First-principles data

Ir3V in the L1_2 structure at vanadium richness 0; VASP (PBEsol); mean surface energy: 2.50 J/m²; spread of the work function: 110 meV; mean surface stress: 2.32 N/m
TaW (B2) with W richness of 0; VASP (PBEsol); mean surface energy: 2.70 J/m²; spread of the work function: 297 meV; mean surface stress: 1.73 N/m
Rh3Ta in the L1_2 structure at tantalum richness 0.2; our DFT code (PBE, five facets); mean surface energy: 2.36 J/m²; spread of the work function: 246 meV; mean surface stress: 1.55 N/m
Ir3Hf in the L1_2 structure at hafnium richness 0.15; our DFT code (PBE, five facets); mean surface energy: 2.59 J/m²; spread of the work function: 409 meV; mean surface stress: 2.25 N/m
RuAl (B2) with Al richness of 0.32; VASP (PBEsol); mean surface energy: 1.89 J/m²; share of the leading facets: 90.8 %; spread of the work function: 393 meV